{"formula": "MoAl3", "sg": "Immm", "xc": "r²SCAN", "Mo 4d orbital occupancy per atom": 5.8, "band center ε_4d − EF of occupied Mo states [eV]": -2.82, "Al 3p orbital occupancy per atom": 2.1, "band center ε_3p − EF of occupied Al states [eV]": -4.71}